DFT results

| Formula | Symmetry | Functional | Result |
|---|---|---|---|
| NaBa2ReO6 | Fm-3m, #225 | r2SCAN | calculated band gap 2.36 eV |
| ordered TlI0.5Br0.5 | Fm-3m, #225 | HSE06 | calculated least direct gap 2.39 eV |
| TlF | P-43m, #215 | the Bethe-Salpeter equation (on r2SCAN's bands) | binding energy of the lowest singlet exciton by the Bethe-Salpeter equation 0.256 eV; height of the first bright exciton above the lowest singlet 4 meV; total oscillator strength of the first bright exciton 1.62 per nm³; height of the lowest singlet exciton above the lowest triplet 70.2 meV |
| VO | P63/mmc, #194 | r2SCAN | net moment 0.00 μB/atom |
| Li2PtGa | F-43m, #216 | isotropic Eliashberg theory in PBEsol | superconducting temperature by isotropic Eliashberg theory 0.3 K |
| Na3Li2IO6 | C2/m | r2SCAN | energy of formation -1.54 eV/atom |
| AcCoN3 | C2/m, #12 | r2SCAN | volume 16.8 Å³/atom |
| beta-Ta2H | C222 | r2SCAN+rVV10 | net moment 0.00 μB/atom |